| formula | case | theory | remark | result |
|---|---|---|---|---|
| amorphous In-Zn-O with In:Zn = 1:1 | In atom (bonded to 5 O and 1 H; to 5 O without the defect; 2.07 Å from the defect) at an O vacancy holding two H (charge 0; as two H on metals; the missing O was bonded to 3 In and 1 Zn; nearest metals Zn at 1.9 Å, In at 2.1 Å, In at 2.2 Å, In at 2.8 Å and In at 3.0 Å) | LAK on r²SCAN geometries | such values missed their lab check, which had only other elements; a learned potential made the glass | ¹¹⁵In quadrupole coupling C_Q (eQV_zz/h) -121 MHz |
| amorphous InGaZnO4 (cooled at 270 K/ps) | In atom (bonded to 6 O; 3.97 Å from the defect) at an O vacancy holding one H (charge -1; as H on metal; the missing O was bonded to 1 In, 1 Ga and 2 Zn; nearest metals Ga at 1.7 Å, Zn at 1.9 Å, In at 2.1 Å, Zn at 2.2 Å and Zn at 3.4 Å) | LAK on r²SCAN geometries | such values missed their lab check, which had only other elements; a learned potential made the glass; metals trap two of the electrons, and in HSE06 such forms are almost never as stable as charge +1 | ¹¹⁵In quadrupole coupling C_Q (eQV_zz/h) -215 MHz |
| amorphous In-Ga-Zn oxide (In:Ga:Zn = 1:1:4) | In atom (bonded to 4 O at 2.03 to 2.10 Å), defect-free, quenched sample 5 | LAK on r²SCAN geometries | such values missed their lab check, which had only other elements; a learned potential made the glass | ¹¹⁵In quadrupole coupling C_Q (eQV_zz/h) -182 MHz |
| amorphous In-Ga-O with In:Ga = 1:5 | In atom (bonded to 6 O; to 5 O without the defect; 3.22 Å from the defect) at interstitial H (charge -1; as H on metal; nearest metals Ga at 1.5 Å, Ga at 2.7 Å, Ga at 2.9 Å, In at 3.2 Å and Ga at 3.3 Å) | LAK on r²SCAN geometries | such values missed their lab check, which had only other elements; a learned potential made the glass; usually not the lowest form at this charge; includes a lasting rearrangement of the glass | ¹¹⁵In quadrupole coupling C_Q (eQV_zz/h) -297 MHz |
| amorphous In-Ga-Zn oxide (In:Ga:Zn = 3:1:1) | In atom (bonded to 4 O and 1 H; to 5 O without the defect; 2.09 Å from the defect) at an O vacancy holding one H (charge +1; as H on metal; the missing O was bonded to 3 In and 1 Zn; nearest metals In at 2.1 Å, In at 2.2 Å, Zn at 2.2 Å, In at 2.4 Å and Ga at 2.9 Å) | DFT-r2SCAN | such values missed their lab check, which had only other elements; a learned potential made the glass | ¹¹⁵In quadrupole coupling C_Q (eQV_zz/h) -133 MHz; quadrupole asymmetry parameter η 0.61 |
| amorphous In-Ga-Zn-O (In:Ga:Zn = 2:1:1) | In atom (bonded to 6 O at 2.07 to 2.23 Å) (the lower in coupling of 2 such), defect-free, melt-quenched sample 8 | LAK on r²SCAN geometries | such values missed their lab check, which had only other elements; a learned potential made the glass | ¹¹⁵In quadrupole coupling C_Q (eQV_zz/h) -150 MHz |
| amorphous In-Ga-Zn-O (In:Ga:Zn = 3:2:1) | In atom (bonded to 5 O at 2.08 to 2.23 Å), defect-free, melt-quenched sample 5 | r²SCAN with semicore states | such values missed their lab check, which had only other elements; a learned potential made the glass; the sign means little, as η is near 1 | ¹¹⁵In quadrupole coupling C_Q (eQV_zz/h) 241 MHz |
| amorphous In-Ga-Zn-O (In:Ga:Zn = 2:1:2) | In atom (neighbours O at 2.00, 2.06, 2.14, 2.19 and 2.33 Å; nearest metal Zn at 2.84 Å; 2.23 Å from the defect) at an O vacancy (charge +2; the missing O was bonded to 2 In and 1 Ga; nearest metals Ga at 2.0 Å, In at 2.2 Å, In at 2.5 Å, Ga at 3.3 Å and Zn at 3.6 Å) | DFT-r2SCAN | such values missed their lab check, which had only other elements; a learned potential made the glass; includes a lasting rearrangement of the glass | ¹¹⁵In quadrupole coupling C_Q (eQV_zz/h) -353 MHz; quadrupole asymmetry parameter η 0.25 |
| amorphous In-Ga oxide (In:Ga = 1:1) | In atom (with a share of the trapped electrons; neighbours O at 2.07, 2.09, 2.18 and 2.40 Å; nearest metal In at 2.66 Å; 2.68 Å from the defect) at interstitial H (charge -1; as a hydroxyl; nearest metals Ga at 2.3 Å, Ga at 2.6 Å, In at 2.6 Å, Ga at 2.6 Å and In at 2.7 Å) | HSE06 on r²SCAN geometries | such values missed their lab check, which had only other elements; a learned potential made the glass; metals trap two of the electrons, and in HSE06 such forms are almost never as stable as charge +1; includes a lasting rearrangement of the glass | ¹¹⁵In quadrupole coupling C_Q (eQV_zz/h) -344 MHz; quadrupole asymmetry parameter η 0.59 |
| amorphous In-Ga-Zn oxide (In:Ga:Zn = 2:3:1) | In atom (neighbours O at 2.09, 2.13, 2.16 and 2.45 Å; H at 1.74 Å; nearest metal Zn at 3.29 Å; 1.74 Å from the defect) at interstitial H (charge -1; as H on metal; nearest metals In at 1.7 Å, Zn at 2.7 Å, Zn at 2.9 Å, Ga at 3.3 Å and Ga at 3.8 Å) | DFT-r2SCAN | such values missed their lab check, which had only other elements; a learned potential made the glass; usually not the lowest form at this charge; includes a lasting rearrangement of the glass | ¹¹⁵In quadrupole coupling C_Q (eQV_zz/h) -391 MHz; quadrupole asymmetry parameter η 0.19 |
| amorphous In-Ga-Zn-O (In:Ga:Zn = 10:1:1) | In atom (bonded to 6 O at 2.09 to 2.28 Å), defect-free, melt-quenched sample 7 | LAK on r²SCAN geometries | such values missed their lab check, which had only other elements; a learned potential made the glass | ¹¹⁵In quadrupole coupling C_Q (eQV_zz/h) -190 MHz |
| amorphous In-Ga oxide (In:Ga = 3:1) | In atom (bonded to 6 O; 3.14 Å from the defect) at interstitial H (charge -1; as H on metal; nearest metals In at 1.8 Å, In at 1.9 Å, Ga at 2.8 Å, In at 3.1 Å and In at 3.4 Å) | DFT-r2SCAN | such values missed their lab check, which had only other elements; a learned potential made the glass; usually not the lowest form at this charge | ¹¹⁵In quadrupole coupling C_Q (eQV_zz/h) -122 MHz; quadrupole asymmetry parameter η 0.73 |